First-principles data

Q: What does WC give for Ga₂GeTe in No. 166?
A: The electronic DOS in a window of about ±0.4 eV centered on the Fermi energy is 0.467 states/eV per atom.

Q: What does HISS give for AgCu2 in Cmcm?
A: The electronic DOS in a window of about ±0.4 eV centered on the Fermi energy is 0.223 states/eV per atom.